First-principles data

r2SCAN+D3(BJ) gives ordered WS<sub>0.5</sub>Se<sub>1.5</sub> [P3m1, no. 156] (+1.5% uniaxial strain along [1-100]) a strain energy per atom of 2.807 meV/atom and a σ<sub>uniaxial</sub> (tensile > 0) of 2.977 GPa.